DFT results

compound & space group & system & theory & remark & result \\
\hline
Ga2ZrSi & P4/mmm, no. 123 & - & MS-B86bl & doubtful & Fermi-surface average of vF 5.912 10⁵ m/s \\
Au3Pt & C2/m, no. 12 & biaxially strained by +2.4% in the (001) plane, cell otherwise fixed & SG4 & - & Fermi-surface average of vF 7.319 10⁵ m/s; energy difference ΔE with respect to the unstrained lattice 22.70 meV atom⁻¹; ⟨σ∥⟩ (tension positive) 8.720 GPa \\
InAu2Y & Fm-3m, no. 225 & with the lattice vectors of ZrAu2In & WC & doubtful & Fermi-surface average of vF 8.496 10⁵ m/s \\
SrBa3 & P4/mmm, no. 123 & - & DFT-LDA & - & Fermi-surface average of vF 3.205 10⁵ m/s \\
TaHfSi2 & P4/mmm, no. 123 & with the lattice vectors of HfTaAl2 & HSE & doubtful & Fermi-surface average of vF 5.341 10⁵ m/s \\
AlSnInSc & Pmmm, no. 47 & - & DFT-LDA & doubtful & Fermi-surface average of vF 5.905 10⁵ m/s \\
CuCaB & P-6m2, no. 187 & - & r²SCAN & doubtful & Fermi-surface average of vF 4.983 10⁵ m/s; ρλ figure of merit for c-axis transport 19.73 10⁻¹⁶ Ω m² \\
L12 PdPt3 & - & - & HSE & doubtful & Fermi-surface average of vF 3.731 10⁵ m/s \\
ZnScMg2 & P4mm, no. 99 & - & DFT-LDA & doubtful & Fermi-surface average of vF 4.061 10⁵ m/s \\
W3Nb & Immm, no. 71 & - & r²SCAN & doubtful & Fermi-surface average of vF 7.983 10⁵ m/s \\
NiRuSc2 & P4/mmm, no. 123 & - & vdW-DF3-opt2 & doubtful & Fermi-surface average of vF 3.798 10⁵ m/s \\
ZnIrSr2 & R3m, no. 160 & - & DFT-LDA & doubtful & Fermi-surface average of vF 4.264 10⁵ m/s \\
AlGeS2 & R-3m, no. 166 & with the lattice vectors of AlSnS2 & OFR2 & - & Fermi-surface average of vF 4.579 10⁵ m/s \\
InSn2Au & I4/mmm, no. 139 & - & mBEEF & doubtful & Fermi-surface average of vF 11.67 10⁵ m/s \\
Ti2GeN & R-3m, no. 166 & - & GGA-PBEsol & - & Fermi-surface average of vF 4.107 10⁵ m/s; G_VRH 54.20 GPa; Young's modulus (Voigt–Reuss–Hill average) 147.3 GPa; C11 251.5 GPa; C12 138.7 GPa; C13 121.4 GPa \\
Ni2CuGa & P4/mmm & +6.75% shear strain between [110] and [001] & r²SCAN & doubtful & Fermi-surface average of vF 3.957 10⁵ m/s \\
AuV & P4/nmm, no. 129 & with the lattice vectors of TiAu & AM05 & doubtful & Fermi-surface average of vF 2.226 10⁵ m/s \\
In & P63/mmc & started as P63/mmc & sX-LDA & doubtful & Fermi-surface average of vF 13.47 10⁵ m/s \\
In2PtAg & P4/mmm & - & DFT-LDA & doubtful & Fermi-surface average of vF 10.21 10⁵ m/s \\
ZrSe & P4/nmm, no. 129 & - & optB88-vdW & doubtful & Fermi-surface average of vF 2.568 10⁵ m/s \\
CuCa2 & I4/mmm, no. 139 & - & HSE & - & Fermi-surface average of vF 5.149 10⁵ m/s \\
RhPdCa2 & Fm-3m, no. 225 & - & DFT-LDA & doubtful & Fermi-surface average of vF 7.305 10⁵ m/s \\
AlInTaHf & P4mm, no. 99 & - & MS2 & doubtful & Fermi-surface average of vF 4.233 10⁵ m/s \\
Pt2W & I4/mmm, no. 139 & - & r²SCAN+SOC & doubtful & Fermi-surface average of vF 2.426 10⁵ m/s \\
Au3Ge & Pm-3m, no. 221 & - & vdW-DF3-opt2 & doubtful & Fermi-surface average of vF 9.316 10⁵ m/s \\
IrLa & R-3m, no. 166 & - & GGA-PBEsol & doubtful & Fermi-surface average of vF 2.283 10⁵ m/s \\
GeCu & P63/mmc, no. 194 & - & GGA-PBEsol & doubtful & Fermi-surface average of vF 10.17 10⁵ m/s \\
AgB & R-3m, no. 166 & - & r²SCAN+rVV10 & doubtful & Fermi-surface average of vF 8.786 10⁵ m/s \\
SnP3 & Pmm2, no. 25 & with the lattice vectors of SnAs3 & WC & doubtful & Fermi-surface average of vF 5.500 10⁵ m/s \\
Zn3Ag & I4/mmm, no. 139 & with the lattice vectors of PdZn3 & r²SCAN & doubtful & Fermi-surface average of vF 12.18 10⁵ m/s \\
ZnAgPd2 & P4/mmm, no. 123 & with the lattice vectors of Au2AgZn & HSE & doubtful & Fermi-surface average of vF 12.02 10⁵ m/s \\
Ag2ZnPt & P-6m2, no. 187 & with the lattice vectors of PtAuAg2 & DFT-LDA & doubtful & Fermi-surface average of vF 8.524 10⁵ m/s \\